Compound & Symmetry & Case & Method & Remark & top zone-centre optical mode [1/cm] \\
\hline
BrClCuLi$_{4}$N & #44 & +1% equibiaxial strain in (010), other strain components zero & r²SCAN & without LO-TO splitting & 722 \\